Crystal	Symmetry	System	Functional	Result
Mn2 O7 P2	C2/m, #12	on the lattice of Co2P2O7	DFT-PBEsol	net moment 0.91 μB/atom
Au1 In1 S2	P42/m, #84	+1% biaxial strain in the (001) plane, other dimensions held	hybrid DFT (HSE06)	theoretical band gap 3.72 eV